aminated monoclinic HfO2(001), with 3.8 bridging NH2 and 3.8 bridging OH per nm², after adding 3.8 HF per nm², one impact of a neutral 50 eV Ar atom, incident along the normal, on a line that passes 0.12 Å from F 0.3 Å above the top and 1.94 Å from Hf 0.8 Å below the top, slab at 0 K, depths below the host's highest atom, negative above it by r2SCAN molecular dynamics (remark: the total energy wasn't well conserved; one trajectory, not a mean) -> gain in potential energy (at 191.6 fs) 19.38 eV, gain in potential energy (at 313.1 fs) 16.47 eV